HfI₄/α-cristobalite SiO₂(101), single-silanol density 4.9 nm⁻², not dissociated, surface concentration 0.61E14 cm-2; ωB97M-V//r²SCAN+rVV10 (remark: the same calculation in r2SCAN+rVV10 missed its lab check); adsorption energy (negative if bound) -1.17 eV
otherwise H-covered Si(110), reaction SiH2Cl* + H* → SiH2* + HCl(g) (elimination from an adsorbed fragment; the group's Cl leaves with the other site's H, and its Si atom bonds to that site) at two bonded surface atoms (Si-SiH2Cl and Si-H), 1.25 nm² cell; HSE06-D3(BJ)//r²SCAN+rVV10 (remark: not checked against measurements; a lower path may exist); activation barrier 2.88 eV; reverse barrier (from the adsorbed products) 0.59 eV